DFT results

crystal; symmetry; theory; elastic constant C44 [GPa]; Poisson's ratio (Hill average); longitudinal speed of sound in a polycrystal [km/s]; transverse speed of sound in a polycrystal [km/s]; elastic Debye temperature [K]
CdAu₅P; P4/mmm, No. 123; PET-OMat-S (machine-learned potential); 9.86; 0.441; 2.933; 0.953; 121.8
Sc₃CoPt₂; P4/mmm, No. 123; MACE-MPA-0 (machine-learned potential); 56.86; 0.340; 4.528; 2.231; 290.2
Ta₄Mn; I4/m, No. 87; PET-OMat-S (machine-learned potential); 57.08; 0.367; 4.230; 1.938; 253.8
Sc₂Rh₄SnGe; P4/nmm, No. 129; r2SCAN meta-GGA; 84.79; 0.313; 5.504; 2.873; 382.9